Calculated properties

C3 Ti2 V1 (10-10) in P63/mmc was studied in DFT-PBEsol, where its specific surface energy equals 2.50 J m⁻².
Na4 O1 Pt2 (001) in I4/mmm was studied in DFT-r2SCAN, where its specific surface energy equals 0.51 J m⁻².
Ag4 Li2 Te3 (10-2) in P2/c was studied in r2SCAN+D4, where its specific surface energy equals 0.28 J m⁻².
N1 Ta3 (01-15) in R-3c was studied in DFT-r2SCAN, where its specific surface energy equals 2.82 J m⁻².
Within DFT-r2SCAN, Ba1 Bi1 Mg2 Sb1 (103) in Pnma (remark: perhaps lowered by a distortion) is found to have a specific surface energy of 0.58 J m⁻².
Al2 In1 Sb3 (011) in Amm2 was studied in r2SCAN+rVV10 (remark: may be polar), where its specific surface energy equals 0.74 J m⁻².
Ge4 Pb3 Sn1 Te8 (20-1) in Cm was studied in r2SCAN+rVV10, where its specific surface energy equals 0.36 J m⁻².
The (001) surface of TiSiTe in I4/mmm was studied in r2SCAN+rVV10, where its specific surface energy equals 0.22 J m⁻².
The (21-30) surface of BeO in P63mc was studied in DFT-r2SCAN, where its specific surface energy equals 1.72 J m⁻².
Within DFT-r2SCAN, Al1 Be4 Pt1 (100) in F-43m is found to have a specific surface energy of 1.70 J m⁻².
Within DFT-r2SCAN, the (21-1) surface of Re4Os4Ge3Si10 in C2/c is found to have a specific surface energy of 2.11 J m⁻².
Within DFT-r2SCAN, Ag1 Hg2 Pd5 (101) in I4/mmm is found to have a specific surface energy of 1.12 J m⁻².